DFT results

Compound; System; Method; Remark; Transition-state energy above the molecule's lowest state beside the bond [eV]
a-SiCN:H with 21 at.% H (modeled as Si46N32C26H28); reaction Si-C + NH3 → Si-NH2 + H-C of one molecule with one Si-C bond, attack on Si bonded to 2 N and 2 C, cleaving one typical 1.9 Å bond to C that carries 2 H and 2 Si, at 107°, 110° and 112° to that bond; rev-vdW-DF2 on r2SCAN+rVV10 geometries; "barely checked against measurements; the glass is a bond-switching model; other bonds change too; this glass's gap and easiest reactions may be those of defects; probably about 0.2 eV too low, to judge by coupled cluster on molecules; the highest of 2 saddles; includes the molecule's move from another atom, where it may react more easily; a higher saddle may lie on the way"; 0.81